Simulation summary

the reaction MeCpH* → (MeCp)* + H* on Ir(211) (MeCpH: 1-methylcyclopentadiene) was studied in r2SCAN+rVV10//rev-vdW-DF2 (remark: not checked against measurements), where its reaction energy at infinite separation of the adsorbed species equals -0.39 eV.
Within rev-vdW-DF2//r2SCAN+rVV10, the reaction [CH3S]* + Ru(EtCp)2 → EtCp* + [CH3S]Ru(EtCp) (Ru(EtCp)2 = bis(ethylcyclopentadienyl)ruthenium) at a full inhibitor layer of methanethiol (bound by MeSH → CH3S* + ½ H2; 6.2 per nm²), less one molecule per cell, on bare TiN(100) (1.78 nm² cell) (remark: not checked against measurements) is found to have a ΔE_r for non-interacting reactants going to non-interacting products of 3.89 eV.
the step from Si₃H₈* + F* to SiH₃SiH₂SiH₂* + HF* on the C49-TiSi₂(021) slab terminated by silicon (axes chosen so that b > c > a) was studied in RPBE//rev-vdW-DF2 (remark: not checked against measurements; an adsorbate has partly split), where its reaction energy at infinite separation of the adsorbed species equals 0.50 eV.
Within r2SCAN+rVV10, the reaction [C4H9O3P]H* + HfCl4 → [C4H9O3P]HfCl3* + HCl at a full inhibitor layer of butylphosphonic acid (bound by BuPO3H2 + OH* → PC4H10O3* + H2O; 0.7 per nm²) on methyl-terminated amorphous SiO₂ with residual OH (2.8 Si-CH₃ and 1.4 OH per nm²), a model of SiOCH (lateral cell area: 1.45 nm²) (remark: not checked against measurements; a chelated product may be lower; one patch of a glass that a learned potential made; the slab may have a lower form) is found to have a ΔE_r for non-interacting reactants going to non-interacting products of -0.29 eV.
Within optB88-vdW//rev-vdW-DF2, CH₃N(ads) → CH₃(ads) + N(ads) on Si-terminated Mo₅Si₃(110) (remark: not checked against measurements) is found to have a reaction energy at infinite separation of the adsorbed species of 0.18 eV.
Within r2SCAN on r2SCAN+rVV10 geometries, the reaction Si-CH3 + NH3 → Si-NH2 + CH4 of one molecule with one Si-CH3 bond in OSG network (SiCOH) of composition Si₂₇C₁₈O₄₅H₅₄ with 1.5 silicon atoms per CH3 group (3-bond average, typical sites) (remark: the same calculation in r2SCAN+rVV10 missed its lab check on reaction energies; the glass is a bond-switching model) is found to have a reaction energy (relative to the gas-phase molecule and pristine glass, by-product in the gas phase, negative if exothermic) of -0.77 eV.
AlF₂I* -> AlFI* + F* on γ-TiAl(110) with Al termination was studied in optB88-vdW//rev-vdW-DF2 (remark: this method puts whole depositions too far uphill), where its reaction energy at infinite separation of the adsorbed species equals 0.44 eV.
The reaction GaCl3 → GaCl2* + Cl* on amorphous Al₂O₃ surface with an OH density of 7.2 nm⁻² (lateral cell area: 1.11 nm²) was studied in optB88-vdW//r2SCAN+rVV10 (remark: not checked against measurements; one patch of a glass that a learned potential made; other bonds change too; the slab has a lower form), where its reaction energy with the products still adsorbed, referenced to the separated reactants equals -1.71 eV.
Within rev-vdW-DF2, the reaction AlH(acac)* → Al(acac)* + H* on Mo(110) (acac: acetylacetonate) (remark: this method puts whole depositions too far uphill) is found to have a reaction energy at infinite separation of the adsorbed species of -0.30 eV.
Within optB88-vdW//rev-vdW-DF2, CHCC dissociation into CH and C2 on the Ni-terminated (100) surface of δ-Ni₂Si (lattice axes b < a < c) (remark: not checked against measurements) is found to have a reaction energy at infinite separation of the adsorbed species of 0.47 eV.
Within RPBE//rev-vdW-DF2, the bond-breaking step that turns adsorbed AlH₂(CH₂CHCH₂) into adsorbed AlH(CH₂CHCH₂) plus hydrogen adatom on Al/Ni-terminated NiAl(110) (remark: this method puts whole depositions too far uphill) is found to have a reaction energy at infinite separation of the adsorbed species of -0.21 eV.
Within rev-vdW-DF2//r2SCAN+rVV10, the reaction N-H* + Ru(EtCp)2 → N-Ru(EtCp)* + EtCpH (Ru(EtCp)2 = bis(ethylcyclopentadienyl)ruthenium) at a full inhibitor layer of pivalic acid (bound by tBuCOOH + NH2* → C5H9O2* + NH3; 3.4 per nm²), less one molecule per cell, on amorphous Si₃N₄ with 4.3×10¹⁴ cm⁻² NH₂ and 4.3×10¹⁴ cm⁻² NH (lateral cell area: 1.16 nm²) (remark: not checked against measurements; its edge-sharing tetrahedra may be unusually reactive; one patch of a glass that a learned potential made; the slab has a lower form) is found to have a reaction energy with the products still adsorbed, referenced to the separated reactants of 2.89 eV and a ΔE_r for non-interacting reactants going to non-interacting products of 2.37 eV.